Boltzmann equation in PET-OMAD (on a structure that the potential relaxed and DFT didn't) run on half-Heusler TiPtGe, temperature: 300 finished: MFP below which phonons contribute 50% of κ_lat at 300 K (ML potential, BTE) = 134.4 nm